First-principles data

Crystal	Symmetry	System	Functional	Remark	Result
monoclinic TaLaCa2O6(010) surface	C2/m	8.8 Å slab	DFT (r2SCAN)	doubtful: the cells may differ in a second way, such as a distortion that only some of them made, so their differences needn't come from the stated change	surface energy γ 1.4 J/m2
trigonal SnPb5Te6	P-3m1	In on the Pb site (site 1 of 3), 1 out of 15	DFT (r2SCAN)	-	lattice parameter along the a axis 4.590 Å; c lattice constant 22.50 Å; ⟨d⟩ from the doped site to its 6 NNs 3.209 Å; relative change in mean atomic volume -0.784 %
hexagonal Pb3Zr5P	P6_3/mcm	neutral Zr monovacancy (8-fold site), supercell size: 36 atoms	DFT (r2SCAN)	-	average outward displacement of the defect's nearest neighbors -0.081 Å; largest atomic shift in the host crystal 0.090 Å
RuNi4Al5	C2/m	(100) surface, 11.8 Å film	hybrid DFT (HSE06)	-	WF 4.2 eV
Ge6SiC	Cm	(010) surface, 3.8 Å film	DFT (r2SCAN)	-	average distance from each atom to its closest neighbor 2.125 Å; film thickness measured between the outermost atomic centers 3.228 Å; shortest interatomic contact 1.776 Å
rhombohedral Ni6Ca2GeC	R-3m	Ag on the Ni site, 1 out of 24	DFT (r2SCAN)	-	energy of substitution 1.1 eV
triclinic Al23Co14Ge	P1	-	HSE03	-	average DOS within approximately ±0.4 eV of the Fermi level 0.277 states/eV per atom
monoclinic TiY5N6	C2/m	S on the N site (site 1 of 2), 1 out of 18	DFT (PBEsol)	-	average DOS within approximately ±0.4 eV of the Fermi level 0.200 states/eV per atom